| crystal | symmetry | system | functional | E$_{sol}$(Cu) [eV] | solution energy of Cu referenced to its chemical potential at saturation [eV] | relaxation volume of the Cu solute [Å3] | ΔH$_{sol}$(saturation) − ΔH$_{sol}$(elemental reference) [eV] |
|---|---|---|---|---|---|---|---|
| Ta$_2$WSi | P4$_2$/nbc | Cu at infinite dilution | r2SCAN | 1.11 | 1.11 | -0.2 | 0.00 |